According to rVV10, SnPt3S8 (C2/m) has a bulk modulus of 48 GPa. According to optB88-vdW, CuSnS3 (R-3) (uniaxial [0001] strain of -1.5%) has a calculated band gap of 0.00 eV. At the HSE06 level, Mg2CdZnSe4 (P-4m2) shows a calculated band gap of 2.67 eV. At the M06-SX level, ordered Mg0.75Zn0.25O (R-3m) shows a calculated smallest direct gap of 5.772 eV. According to r2SCAN+D3(BJ)-ATM, Sn6SiO8 (F-43m) has a calculated smallest direct gap of 2.070 eV. According to optB88-vdW, CrCo8 (I4/mmm) (remark: doubtful) has a magnetic moment of 0.91 μB per atom. According to PBEsol, orthorhombic bismuth metasilicate (Cmc2_1) (ε_biax = -1.5% in the (100) plane) has an energy relative to the unstrained cell of 2.931 meV/atom and a mean in-plane stress, positive in tension of -2.302 GPa. At the r²SCAN level, SrMg2La (P4/mmm) shows a volume of 34.1 Å³ per atom. At the r²SCAN level, ScIr2Al3 (P6/mmm) (on the lattice of YIr2Al3) shows a resistivity times mean free path, ρλ (along c) of 8.608 10⁻¹⁶ Ω m². At the r²SCAN level, FeIr2Cd3 (P4/mmm) (constrained to the FeIr2Al3 lattice) shows a magnetic moment of 0.46 μB per atom. At the HSE06 level, Cd6Si2N (Fm-3m) (remark: doubtful: it includes the strain energy of another functional's geometry) shows a formation energy of 0.51 eV per atom. According to LDA, CaY2S3O (Cm) has a calculated smallest direct gap of 2.430 eV. According to r²SCAN, Na2Pd3Se4 (Fmmm) has a calculated band gap of 0.28 eV. According to HSE06, SrLaAg2Bi2 (P-3m1) has a bulk modulus of 45 GPa. At the LDA (VWN) level, Y2GeC (R-3m) (on the lattice of Y2SnC) shows a density of states within about 0.2 eV of the Fermi level of 0.316 states/eV per atom and a mean Fermi velocity of 5.591 10⁵ m/s. According to mBEEF, ScMoSnN (P6_3mc) has a density of states within about 0.2 eV of the Fermi level of 0.320 states/eV per atom.